BaRuAsO6 (P312) | MACE-MPA-0 (machine-learned potential) (remark: not the ground state) | lowest zone-centre optic mode frequency (negative when imaginary) 84.50 cm⁻¹
HfPt4 (I4/m), on the lattice of VPt4 | LAK | N(E) within ~0.2 eV of EF 0.829 states/eV per atom
K4H3F (I4/mmm) | PBEsol | ΘD (elastic) 318.8 K
Ba2LaRuO6 (P-1) | HSE06 (remark: not the ground state; without LO-TO splitting) | top zone-centre optical mode 759 cm⁻¹
fluorite-type PtIn2, +4.5% shear strain between [110] and [001] | HSE06 | calculated energy band gap 0.00 eV
KNa4CuO2Se (P4/mmm) | vdW-DF3-opt1 | volume 20.5 Å3/atom
Ti4Al3 (P6/mmm), +1.5% shear strain between [1-100] and [0001] | MACE-MPA-0 (machine-learned potential) (remark: without LO-TO splitting) | top zone-centre optical mode 414 cm⁻¹
wolframite-type indium vanadate (P2/c) | HSE06 | calculated minimum direct energy gap 3.107 eV
Rb2PbCd2Se4 (C2/m), +2% uniaxial strain along [010] | DD-RSH-CAM | calculated minimum direct energy gap 3.011 eV
NaLuO2 (P63/mmc) | r2SCAN+D3(BJ)-ATM | calculated minimum direct energy gap 4.165 eV
NaRb2TlF6 (R-3), -0.75% biaxial strain in the (0001) plane | optB88-vdW | calculated minimum direct energy gap 3.776 eV
Ba2NbSnO6 (P4/mmm) | r²SCAN | ΔEf -2.76 eV per atom
In3Al3Sb2As4 (P3m1) | HSE06 | volume 27.8 Å3/atom
SnGe4Se4Te (R3m), +1.5% biaxial strain in the (0001) plane, other dimensions held | LDA | E(ε) − E(0) 4.480 meV per atom | half-trace of the in-plane stress tensor (compression negative) 1.982 GPa
Y2ZrN3 (P-3m1), at 4 GPa | HSE12s | volume 13.1 Å3/atom
Zr2SnS5Te (P1) | HISS+SOC | calculated minimum direct energy gap 1.577 eV